When tetragonal NaAlS2 in I-42d is calculated with DD-r²SCANH, the calculated band gap is 6.03 eV.

When orthorhombic EuAuSi in Imm2 is calculated with r2SCAN, the calculated band gap is 0.00 eV.

When GeO2 in I-4 is calculated with HSE06, the calculated band gap is 5.84 eV. When GeO2 (rutile, P42/mnm) is measured, the band gap is 4.68 eV.

When orthorhombic MoB2O6 in Pmn21 is calculated with r²SCAN+U, the calculated band gap is 3.43 eV.